DFT results

r2SCAN+rVV10 run on HfS2 in P-3m1, 1T polytype, in tension along [10-10], other stresses relaxed (remark: past the first instability in r2SCAN+rVV10) finished: transverse strain ε⊥ orthogonal to [1̄21̄0] and the load under an applied tensile strain of 15% = -4.2 %, transverse strain ε⊥ orthogonal to [1̄21̄0] and the load under an applied tensile strain of 17.5% = -5.1 %, transverse strain ε⊥ orthogonal to [1̄21̄0] and the load under an applied tensile strain of 20% = -5.9 %, transverse strain ε⊥ orthogonal to [1̄21̄0] and the load under an applied tensile strain of 22.5% = -6.7 %, transverse strain ε⊥ orthogonal to [1̄21̄0] and the load under an applied tensile strain of 25% = -7.5 %, transverse strain ε⊥ orthogonal to [1̄21̄0] and the load under an applied tensile strain of 27.5% = -8.4 %
r²SCAN run on V₂AlC in P6₃/mmc, V_C–N complex, N next to 6 V, including the vacancy's formation, N taken from N2 gas, removed C referred to the pure element (remark: not checked against measurements) finished: E_sol (no ZPE) = -1.22 eV, solution energy E_sol including zero-point energy = -1.19 eV